{"formula": "Ba2CdB2O6", "sg": "C2/m", "case": "(100) surface, 8.5 Å film", "xc": "vdW-DF-cx", "calculated electronic band gap [eV]": 2.40}
{"formula": "Sc2RuCo(110)", "sg": "P4/mmm", "case": "t_film = 6.6 Å", "xc": "HISS", "calculated electronic band gap [eV]": 0.00}
{"formula": "Be2HgZnSe4(010)", "sg": "Cm", "case": "t_film = 5.8 Å", "xc": "HISS+SOC", "calculated electronic band gap [eV]": 3.07}
{"formula": "NiCuIn4", "sg": "P4/mmm", "case": "(101) surface, 10.7 Å film", "xc": "DFT (PBEsol)", "calculated electronic band gap [eV]": 0.00}
{"formula": "Sr2PdGe2(010)", "sg": "C2/m", "case": "t_film = 8.8 Å", "xc": "DFT (r2SCAN)", "calculated electronic band gap [eV]": 0.00}
{"formula": "RuSeTe(010)", "sg": "P2_1/c", "case": "t_film = 12.3 Å", "xc": "LAK", "calculated electronic band gap [eV]": 0.50}
{"formula": "V6Fe7(10-11)", "sg": "R-3m", "case": "t_film = 3.9 Å", "xc": "r2SCAN+rVV10", "remark": "doubtful", "calculated electronic band gap [eV]": 0.00}
{"formula": "HfTa5Mo6(001)", "sg": "Immm", "case": "t_film = 13.6 Å", "xc": "HSEsol", "calculated electronic band gap [eV]": 0.00}
{"formula": "Ca2Mg5Y(100)", "sg": "I4/mmm", "case": "t_film = 8.0 Å", "xc": "DFT (PBEsol)", "calculated electronic band gap [eV]": 0.00}
{"formula": "W6Se3S", "sg": "Amm2", "xc": "HISS", "calculated electronic band gap [eV]": 0.00}
{"formula": "Mo6Ag(001)", "sg": "Fmmm", "case": "t_film = 15.8 Å", "xc": "DFT (PBEsol)", "calculated electronic band gap [eV]": 0.00}
{"formula": "AuBi2Sb(10-10)", "sg": "R-3m", "case": "t_film = 7.4 Å", "xc": "hybrid DFT (HSE06)", "calculated electronic band gap [eV]": 0.00}
{"formula": "thortveitite-type In2Si2O7", "xc": "DFT (PBEsol)", "calculated electronic band gap [eV]": 2.85}
{"formula": "Nb4W3Mo4(110)", "sg": "C2/m", "case": "t_film = 4.4 Å", "xc": "HISS", "calculated electronic band gap [eV]": 0.00}
{"formula": "Zr4GaSi", "sg": "P4/mcc", "case": "(101) surface, 8.3 Å film", "xc": "hybrid DFT (HSE06)", "calculated electronic band gap [eV]": 0.00}
{"formula": "CrV2MoN4(11-20)", "sg": "P3m1", "case": "t_film = 6.8 Å", "xc": "HISS", "calculated electronic band gap [eV]": 0.00}
{"formula": "Mg2HgZnS4(100)", "sg": "I-42m", "case": "t_film = 11.3 Å", "xc": "HISS+SOC", "calculated electronic band gap [eV]": 3.35}
{"formula": "MgSiO3", "sg": "Cm", "xc": "HSE06@PBE", "calculated electronic band gap [eV]": 3.61, "experiment": "MgSiO3 (enstatite, Pbca): band gap = 8.8 eV (300 K, normal-incidence specular reflectance)"}
{"formula": "Rb2KAs(0001)", "sg": "P6_3/mmc", "case": "t_film = 10.7 Å", "xc": "HSE12s", "calculated electronic band gap [eV]": 0.49}
{"formula": "SrCuScN", "sg": "P4/nmm", "xc": "hybrid DFT (HSE06)", "calculated electronic band gap [eV]": 0.00}
{"formula": "AuPd2InSn2", "case": "(10-10) film, about 12 Å thick (on the ordered crystal's own axes), with Cu for the outermost Sn", "xc": "hybrid DFT (HSE06)", "calculated electronic band gap [eV]": 0.00}
{"formula": "ZnTiF6", "sg": "R-3", "xc": "hybrid DFT (HSE06)", "calculated electronic band gap [eV]": 6.58}
{"formula": "Ca2CdI6", "sg": "C2/m", "case": "nanosheet, 2-layer", "xc": "HISS", "calculated electronic band gap [eV]": 4.13}
{"formula": "MgHgSe2(010)", "sg": "Cm", "case": "t_film = 6.4 Å", "xc": "hybrid DFT (HSE06)", "calculated electronic band gap [eV]": 2.40}
{"formula": "SnHfSe3", "sg": "P2_1/m", "case": "nanosheet, 1 monolayer", "xc": "hybrid DFT (HSE06)", "calculated electronic band gap [eV]": 0.65}
{"formula": "SrMgZnGe2", "sg": "I-4m2", "xc": "DFT-LDA", "calculated electronic band gap [eV]": 0.00}
{"formula": "Li2O", "case": "slab model of the (311) surface, ≈14 Å thick, Li → Na substitution at the outermost Li sites", "xc": "DFT (PBEsol)", "calculated electronic band gap [eV]": 1.57}
{"formula": "Pd4Ag3", "sg": "I4/mmm", "case": "(101) surface, 8.3 Å film", "xc": "hybrid DFT (HSE06)", "calculated electronic band gap [eV]": 0.00}
{"formula": "HfTiSe4", "case": "nanosheet", "xc": "GW (G₀W₀@r2SCAN)", "calculated electronic band gap [eV]": 1.00}
{"formula": "FeNb2O6(010)", "sg": "C2/m", "case": "t_film = 7.5 Å", "xc": "r2SCAN+rVV10", "calculated electronic band gap [eV]": 0.63, "experiment": "bulk FeNb2O6 (columbite, Pbcn): band gap = 2.08 eV (Fe2+ to Nb5+ charge transfer)"}
{"formula": "Ag3CuAl3", "sg": "I4mm", "case": "(110) surface, 8.4 Å film", "xc": "DFT (PBEsol)", "calculated electronic band gap [eV]": 0.00}
{"formula": "Sr4Sn2Bi5", "sg": "P2/m", "case": "(100) surface, 16.0 Å film", "xc": "hybrid DFT (HSE06)", "calculated electronic band gap [eV]": 0.00}